Computed values

* Al2 In1 La1 Si1 (I4mm): DFT (PBEsol) energy of formation -0.32 eV per atom
* Pd1 Pt1 Sr2 (Fm-3m): DFT (PBEsol) energy of formation -0.57 eV per atom
* Ta2AgCu (P4mm): DFT (PBEsol) energy of formation 0.22 eV per atom
* Br4 Ga1 Hg1 (P-1): r²SCAN+D3(BJ) energy of formation -1.00 eV per atom